scalar-relativistic MP2 predicts that an isolated system of one neutral molybdenum atom and one neutral iridium atom (pair energy minus the sum of the isolated-atom energies, lowest state found) (remark: not checked against measurements) has a pair interaction energy at an interatomic distance of 0.4 Å of 7409.9 eV, a pair interaction energy at an interatomic distance of 0.45 Å of 5161.8 eV, a pair interaction energy at an interatomic distance of 0.5 Å of 3646.2 eV, a pair interaction energy at an interatomic distance of 0.6 Å of 1960.8 eV, a pair interaction energy at an interatomic distance of 0.7 Å of 1128.3 eV and a pair interaction energy at an interatomic distance of 0.8 Å of 661.1 eV. CCSD(T)//ωB97X-D3(BJ) gives gaseous H2Se (name: hydrogen selenide) (remark: not checked against measurements) an adiabatic IE of 9.78 eV. r2SCAN + T-matrix and Boltzmann transport predicts that an As atom occupying a Zn lattice site in indium gallium zinc oxide (R3m, #160) (modeled as ordered, 1 x 10^20 defects per cm^3 of charge +3, ignoring phonon scattering by free carriers, mean over all directions) (remark: this method missed its lab check on dopants that give free carriers; the defect's scattering is probably a little low; the real, disordered material conducts heat much less well) has a lattice thermal conductivity κL at 200 K of 25.6 W m⁻¹ K⁻¹, a lattice thermal conductivity κL at 400 K of 12.7 W m⁻¹ K⁻¹ and a lattice thermal conductivity κL at 600 K of 8.69 W m⁻¹ K⁻¹. r2SCAN+rVV10 predicts that a 3-atom Ti cluster on Ir(111) (lowest flat-lying form) has a shortest Ti-Ti bond length in the cluster of 3.17 angstrom, a closest contact with a surface Ir atom of 2.31 angstrom, an overall charge state of the cluster from Bader charge analysis of 3.50 e, a Hirshfeld net spin population N↑ − N↓ of the cluster of 0.3 μ_B and an energy to detach the cluster from the support with its shape held frozen (positive if bound) of 15.75 eV. r2SCAN+rVV10 gives a free-standing (100) slab of polar orthorhombic (Pca21) ZrO2 with 6 cation layers (polar axis c, 1×2 cell, bare, doped with 1 La for Zr and 1 interstitial H per 51 Å² cell, dopants in the outermost cation layer) (remark: not checked against measurements; the doped film is only metastable) a mean effective coordination number (ECoN) of La of 3.8, a mean lanthanum bond length ⟨d⟩ of 2.315 angstrom, a ⟨q_Bader⟩ of La of 2.18 e, a shortest La–H distance of 2.93 angstrom and a mean change in the vectors of bonds distant from the dopant sites of 0.01 angstrom. ωB97M-V/SMD//B3LYP-D4 gives hydrolytic cleavage of the silicon–oxygen bond of the SiO2 model compound Si(OH)3-OSiF3 by H2O in an aqueous medium (pure water, 3 explicit water molecules added, via the associative pathway) (remark: this method missed its lab check) a maximum Gibbs energy rise from the reactants or any minimum to a later transition state at 25 °C of 73.5 kJ mol⁻¹ and a log₁₀(k_TST/s⁻¹) per bond (pure H₂O, 25 °C) of -0.1. DD-PBE0 predicts that interstitial O in amorphous In-Ga-Zn oxide (In:Ga:Zn = 1:1:4) (at a site where it rests at charge 0 as a peroxide ion, with O bonded to Zn at 2.02 Å, Zn at 2.06 Å, In at 2.62 Å, and O bonded to Zn at 2.03 Å, Zn at 2.05 Å, Zn at 2.10 Å, Fermi level at the conduction band minimum, against ½O2) (remark: a learned potential made the glass; not checked against measurements, and a related check on crystals missed; a single hole may be bound too weakly; one site in one model) has a defect formation energy, q = -1 of -0.10 eV. PBE0-D3(BJ)//ωB97X-D3(BJ) predicts that the gas-phase dissociative ionization e⁻ + AlMe2(acac) → AlMe(acac)⁺ + CH3 + 2 e⁻ (acac: acetylacetonato) (remark: not checked against measurements) has an Eth (thermochemical, 0 K) of 8.57 eV. optB88-vdW//r2SCAN+rVV10 gives the reaction O-H* + MoOCl4 → O-MoOCl3* + HCl at a full inhibitor layer of ethanol (bound by EtOH + OH* → C2H5O* + H2O; 3.4 per nm²), less one molecule per cell, on OH-terminated amorphous SiO2 (4.1 OH nm⁻²) (slab cell with a surface area of 1.45 nm²) (remark: not checked against measurements; one patch of a glass that a learned potential made; the separated products may be too high; the slab has a lower form) a net reaction energy with reactants and products at infinite separation of -0.11 eV. rev-vdW-DF2 predicts that SiClCH2CHCH2 on the Co/Si-terminated (100) surface of CoSi has an adsorbate net charge from Bader charge analysis of -0.08 e, a ΔΦ upon adsorption (1 adsorbate per 1.17 nm²) of -0.27 eV and an upper end of the adsorbate's harmonic vibrational spectrum of 3102 cm^-1. HSE06 predicts that B in an interstitial position in 4H-silicon carbide (net spin moment: 0 μB for charge +3, 1 μB for charge +2, metastable defect configuration for charge +2) (remark: from an extrapolated curve; such values missed their lab check) has an energy released on relaxing charge state +2 from the equilibrium geometry of charge state +3 to its own of 1.37 eV. binary-encounter-Bethe (BEB) theory on Hartree-Fock orbitals with an ωB97M-V threshold predicts that gaseous Ge(OMe)4 (name: tetramethoxygermane) (remark: not checked against measurements) has an electron-impact ionisation rate coefficient for Maxwellian electrons at kT = 2 eV of 2.8e-16 m³/s, an electron-impact ionisation rate coefficient for Maxwellian electrons at kT = 3 eV of 2.6e-15 m³/s, an electron-impact ionisation rate coefficient for Maxwellian electrons at kT = 5 eV of 1.9e-14 m³/s and an electron-impact ionisation rate coefficient for Maxwellian electrons at kT = 10 eV of 1.1e-13 m³/s. DD-RSH-CAM predicts that Er on Mg's site in MgO (Fm-3m) (remark: a further charge may be stable; this method missed its lab check) has a most positive thermodynamically stable charge state of 1 e and a minimum stable charge state of 0.00 e. rev-vdW-DF2 predicts that an ordered monolayer of the aminosilane C12H29NSi (O-H* + R-SiMe2(NMe2) → O-SiMe2R* + HNMe2, R = octyl) on OH-terminated α-Al2O3(0001) with a bridging OH density of 15.3 nm⁻² (Γ = 3.41 molecules nm⁻², 2/cell) (remark: this kind of calculation missed its lab check) has a ML thickness (top atom of uncoated substrate to top atom of film, leaving out H) of 11.1 angstrom. DD-PBE0 on HSE06 geometries predicts that Au on Hf's site in monoclinic HfO2 (P21/c) (charge +2, spin 1/2, about C1 symmetry, nucleus: O with 3 Hf at 2.06 to 2.11 Å, 2.59 Å from the atom with the most spin) has an isotropic hyperfine interaction with the oxygen-17 nucleus of -12.8 MHz, an anisotropic ¹⁷O hyperfine coupling constant b (A∥ = a + 2b) of -17.4 MHz, a ¹⁷O quadrupole coupling constant of -0.95 MHz and a Voronoi spin population of the atom of 0.102 electrons. transition-state theory on r2SCAN+rVV10 predicts that bis(cyclopentadienyl)cobalt adsorbed on amorphous Si3N4 with 4.3 NH2 and 4.3 NH per nm² (1.16 nm² cell, gas at 10 Pa) (remark: not checked against measurements; one patch of a glass that a learned potential made; the slab has a lower form) has a log10 of the fractional coverage of physisorbed or chemisorbed intact molecules in equilibrium with the gas at 250 °C, not counting reactions of -6.6. LAK on r2SCAN geometries predicts that an O atom (bonded to 3 In and 1 Ga; 2.66 Å from the defect) at interstitial H (charge -1; as a hydroxyl; nearest metals Ga at 2.4 Å, In at 2.7 Å, In at 2.9 Å, Zn at 2.9 Å and In at 3.1 Å) in amorphous InGaZnO_x (In/Ga/Zn molar ratio 2/1/1) (remark: such values missed their lab check; a learned potential made the glass; the structure isn't a minimum in HSE06; it may ionize in a larger cell; metals trap two of the electrons, and in HSE06 such forms are almost never as stable as charge +1; includes a lasting rearrangement of the glass) has a C_Q(¹⁷O) of -2.59 MHz. transition-state theory on rev-vdW-DF2//r2SCAN+rVV10 (no better than guessing on published processes) gives the initial uptake of MoCl5 after the inhibitor butanethiol (100 Pa; a layer with a one-molecule gap in each cell wherever it stays) on a-MoO3 (4.1 OH/nm², model of Mo native oxide) vs. a-SiO2 (4.1 OH/nm²) (precursor partial pressure 10 Pa) (remark: this method missed its lab check on sticking probabilities; first steps on ideal surfaces, not a film's selectivity; one patch of a glass that a learned potential made; the slab has a lower form; this approach missed its lab check on selectivity; uptake on SiO2 may be too low; uptake on oxidised Mo is rough) a log10(rate on oxidised Mo / rate on SiO2) at 400 °C of 0.3. transition-state theory on optB88-vdW//r2SCAN+rVV10 predicts that the reaction AlMe3 → C3H8Al* + H* (by C-H scission; AlMe3 = trimethylaluminium) at a full inhibitor layer of (dimethylamino)trimethylsilane (bound by SiMe3(NMe2) → SiC5H14N* + ½ H2; 1.9 per nm²) on clean (0001) surface of ruthenium (cell footprint 1.57 nm², gas pressure set to 10 Pa) (remark: not checked against measurements; from a constrained structure, not a true saddle; the inhibitors move aside, over an unknown barrier; the top may be a constrained point on the way into the layer; with estimated vibrations) has a log10 of the net rate per site in s⁻¹ at 150 °C, for this reaction in the absence of competing ones of 2.1, a log10 of the net rate per site in s⁻¹ at 250 °C, for this reaction in the absence of competing ones of 1.8 and a log10 of the net rate per site in s⁻¹ at 350 °C, for this reaction in the absence of competing ones of 1.6. scalar-relativistic PBE0 gives an isolated pair of neutral Mg and Hf atoms (lowest electronic state found, head-on collision, by centre-of-mass energy) (remark: not checked against measurements; lacks spin-orbit coupling, which matters here) a classical turning point at 1 eV of 2.296 angstrom, a classical turning point at 3 eV of 2.034 angstrom, a classical turning point at 10 eV of 1.648 angstrom, a classical turning point at 30 eV of 1.324 angstrom and a classical turning point at 100 eV of 1.016 angstrom. RPBE ΔSCF on r2SCAN+rVV10 geometries predicts that a surface Mo atom (bonded to O and 10 Mo, and to N of the adsorbate; 1.0 Å below the adsorbate-free surface's top heavy atom) beside intact adsorbed 1,2,4-triazole on 0.5 ML O(3-fold hollow)/Mo(110)-(2×1) (0.89 nm⁻² coverage) (remark: its lab check passed, but had no case like this) has a Mo 3d5/2 core-level binding energy relative to EF (calibrated against one experimental peak) of 228.15 eV and a Mo 3d5/2 binding energy shift relative to the substrate peak of 0.25 eV. r2SCAN predicts that a Zn atom (bonded to 4 O; 3.33 Å from the defect) at an O vacancy (charge +2; the missing O was bonded to 1 In, 1 Ga and 2 Zn; nearest metals Zn at 1.7 Å, In at 2.3 Å, Ga at 2.5 Å, Zn at 3.1 Å and Zn at 3.3 Å) in amorphous InGaZnO_x (In/Ga/Zn molar ratio 1/1/2) (remark: such values missed their lab check; a learned potential made the glass; includes a lasting rearrangement of the glass) has a zinc-67 quadrupolar coupling C_Q of -33.3 MHz and a quadrupolar asymmetry of 0.46. rev-vdW-DF2 gives Al(CH3)3 on Al-terminated θ-CuAl2(001) with 21.9 preadsorbed Cu atoms per nm² (lateral cell area: 1.46 nm²) (remark: this method missed its lab check on clean surfaces; the surface itself rearranges; the layer rearranges into a lower form than its reference; an adsorbed state may be short-lived; the layer has a lower arrangement that the search missed; the layer is metastable) an Ead (negative = bound) of -1.64 eV and a change in adsorption energy relative to the clean surface (positive = weaker binding) of -0.65 eV. LAK on r2SCAN geometries predicts that an O atom (bonded to 3 In and 1 Zn; 3.09 Å from the defect) at an O vacancy holding two H (charge +2; as one H on metal and a hydroxyl; the missing O was bonded to 4 In and 1 Zn; nearest metals Zn at 2.0 Å, In at 2.3 Å, In at 2.6 Å, In at 2.7 Å and In at 2.8 Å) in amorphous In-Zn oxide (In:Zn = 5:1) (remark: such values missed their lab check; a learned potential made the glass) has a C_Q(¹⁷O) of 2.68 MHz. r2SCAN+rVV10 gives the etch step HCl(g) → Cl (on 3 Pt) + H (on 1 Pt) (HCl breaking its H-Cl bond) on bare Pt(111) (1.07 nm² cell) (remark: its electronic state is in doubt) a zero-point correction to the adsorption energy before reaction of 0.02 eV and a difference in zero-point vibrational energy between the product and the separated reactants of 0.04 eV. r2SCAN+rVV10 gives the etch step Br2(g) → 2 Br (each on 1 Ge) (Br2 breaking its Br-Br bond) on clean Ge(100)-p(2×2) with asymmetric dimers (1.28 nm² slab model) (remark: its k-points omit Γ, so the gap may be too wide) a HOMO level of the slab before the etch step (E_vac = 0) of -4.99 eV and a position of the slab's lowest empty level prior to reaction, with the vacuum level set to zero of -4.58 eV. ωB97M-V//ωB97X-D3(BJ) gives SeBr2⁺ → SeBr⁺ + Br (gas phase) (remark: not checked against measurements) a reaction energy for dissociation at 0 K of 2.06 eV. r2SCAN gives a substitutional nitrogen impurity (N_O) in amorphous In-Ga-Zn-O of composition In:Ga:Zn = 2:2:1 (charge state 0, N–In bond lengths 2.07, 2.08 and 2.11 Å) (remark: a learned potential made the glass) a Bader charge of that N of -1.14 e. ωB97M-V/SMD//B3LYP-D4 with 12 explicit outer waters predicts that the coupled transfer of 2 e⁻ and 2 H⁺ to the [SbF3(OH)3]⁻ anion in water to form [SbF3(OH)]⁻ plus 2 H2O (remark: the method's mean absolute error on like measurements is 0.19 V) has a standard half-cell reduction potential versus SHE of 0.46 V. r2SCAN-D4/SMD//B3LYP-D4 with 12 explicit outer waters predicts that the aqueous half-reaction [NiF3(H2O)3] + e⁻ ⇌ [NiF3(H2O)3]⁻ (remark: the method's mean absolute error on like measurements is 0.30 V) has a standard half-cell reduction potential versus SHE of 1.97 V. r2SCAN+rVV10 predicts that Ru in an interstitial position in wurtzite cadmium selenide (P63mc, #186) has a QTAIM charge of the Ru atom with the defect in the +2 charge state of 0.48 e, a QTAIM charge of the Ru atom with the defect in the +1 charge state of 0.45 e and a QTAIM charge of the Ru atom with the defect in the 0 charge state of 0.05 e. ωB97M-V/SMD//B3LYP-D4 predicts that the aqueous Zr(OH)3-OZr(OH)3 + H2SO4 reaction (Zr–O cleavage, ZrO2 cluster model) (1 M pre-complexed etchant, +3 explicit H2O, new metal-ligand bond forms first) (remark: this method missed its lab check; the metal has fewer neighbors than in many solids, so may react far more easily than its film; the metal may hold too few waters; ωB97M-V's barriers on metals are below measured ones; forms with a further bridge, which can be much lower, were left out) has a gas-phase ΔEel part of the activation Gibbs energy at 25 °C of 89.4 kJ mol⁻¹, a ΔΔG‡_solv (continuum model, 25 °C) of -33.1 kJ mol⁻¹, a ZPE correction to the activation free energy at 25 °C of -4.9 kJ mol⁻¹, a thermal enthalpy contribution to ΔG‡ at 25 °C of 0.3 kJ mol⁻¹ and an entropic component of the activation free energy (−TΔS, 25 °C) of -0.7 kJ mol⁻¹.